Compound  System  Method  Remark  Quadrupole coupling C_Q of ¹⁷O [MHz]
amorphous form of InGaZnO₄  O atom (bonded to 2 Ga and 1 Zn; 3.30 Å from the defect) at interstitial H (charge -1; as H on metal; nearest metals Zn at 1.6 Å, In at 2.1 Å, Zn at 2.8 Å, In at 3.0 Å and Ga at 3.3 Å)  LAK on r²SCAN geometries  such values missed their lab check; a learned potential made the glass; usually not the lowest form at this charge; the sign means little, as η is near 1  -4.75